Relaxed structures from a DFT study of SiHCl2 adsorbed on Si-terminated IrSi(011) (axes b < a < c) precovered with 5.1 F per nm²

They can include metastable forms and reference structures, such as a clean host or a free molecule. Learned potentials proposed many of the starting structures, and made any amorphous part.

A slab (Cl2F8HIr48Si49), relaxed in rev-vdW-DF2 with the first 48 atoms held:
108
Lattice="13.176 0 0 -5.5698 11.9409 0 0 0 22.5" pbc="T T F"
Si 6.923 2.416 6
Si -0.296 2.818 6
Si 2.237 5.401 6
Si 8.194 5.803 6
Si -2.449 8.386 6
Si 3.507 8.788 6
Si 6.04 11.371 6
Si -1.179 11.774 6
Ir 0.398 0.6 6.788
Ir 4.62 2.107 6.788
Ir 8.888 3.585 6.788
Ir -0.066 5.092 6.788
Ir 4.201 6.571 6.788
Ir 8.423 8.078 6.788
Ir -0.485 9.556 6.788
Ir 3.737 11.063 6.788
Ir 6.696 0.194 7.05
Ir 10.963 1.672 7.05
Ir 2.009 3.179 7.05
Ir 6.277 4.657 7.05
Ir -2.677 6.164 7.05
Ir 1.59 7.643 7.05
Ir 5.812 9.15 7.05
Ir -3.096 10.628 7.05
Si 2.703 0.961 7.837
Si 8.66 1.364 7.837
Si 11.193 3.947 7.837
Si 3.973 4.349 7.837
Si 6.506 6.932 7.837
Si -0.713 7.334 7.837
Si 1.82 9.917 7.837
Si 7.777 10.319 7.837
Si 12.434 0.724 8.916
Si 5.215 1.126 8.916
Si 7.747 3.709 8.916
Si 0.528 4.111 8.916
Si 3.061 6.694 8.916
Si 9.018 7.096 8.916
Si -1.625 9.68 8.916
Si 4.331 10.082 8.916
Ir 10.131 0.415 9.704
Ir 1.222 1.894 9.704
Ir 5.444 3.401 9.704
Ir 9.712 4.879 9.704
Ir 0.758 6.386 9.704
Ir 5.025 7.864 9.704
Ir -3.929 9.371 9.704
Ir 0.339 10.849 9.704
Ir 7.509 1.501 9.876
Ir 11.789 2.954 9.885
Ir 2.82 4.483 9.869
Ir -1.869 7.47 9.87
Ir 2.427 8.928 9.875
Ir 6.621 10.45 9.872
Ir -2.256 11.909 9.874
Ir 7.11 5.947 9.968
Si 3.52 2.263 10.675
Si -1.181 5.255 10.677
Si 4.806 5.629 10.705
Si 7.326 8.24 10.733
Si 0.124 8.615 10.695
Si 2.612 11.231 10.694
Si -4.556 11.595 10.692
Si 9.453 2.655 10.777
Si 0.119 2.072 11.915
Si 6.121 2.52 11.926
Si 8.609 5.066 11.903
Si 1.418 5.479 11.916
Si 3.91 8.066 11.882
Si -3.305 8.44 11.931
Si -0.742 11.036 11.927
Si 5.193 11.449 11.902
Ir 2.16 3.231 12.432
Ir 6.865 0.284 12.493
Ir 10.959 1.833 12.495
Ir -2.506 6.211 12.461
Ir 1.58 7.811 12.474
Ir 5.96 9.238 12.472
Ir -3.1 10.781 12.464
Ir 4.173 1.299 12.678
Ir -0.498 4.284 12.67
Ir 3.678 5.817 12.713
Ir -1.021 8.798 12.71
Ir 3.265 10.255 12.695
Ir 7.468 11.78 12.701
Ir 6.3 4.794 12.781
Ir 7.946 7.274 12.787
Ir 8.405 2.87 12.893
Si 9.098 0.571 13.585
Si 1.875 0.985 13.556
Si 4.293 3.557 13.591
Si 10.45 3.988 13.615
Si -0.312 6.578 13.571
Si 5.559 7.103 13.569
Si 8.165 9.594 13.588
Si 0.978 9.947 13.579
Si 6.902 4.731 15.037
F 9.32 0.428 15.174
F 1.793 1.131 15.153
F 4.251 3.466 15.205
F 10.58 4.049 15.218
F -0.16 6.532 15.17
F 5.356 7.336 15.155
F 8.337 9.584 15.187
F 0.883 10.1 15.176
Cl 8.403 6.225 15.338
Cl 7.679 2.876 15.63
H 5.953 5.058 16.119
